Calculated properties

Task: estimate the r²SCAN+rVV10 result for SrGa2I4 [I4/mmm].
Answer: calculated band gap volume deformation potential 4.75 eV, pressure coefficient of the energy gap (dE_g/dp) -272.1 meV per GPa and calculated change in the minimum direct gap per unit volumetric strain 4.75 eV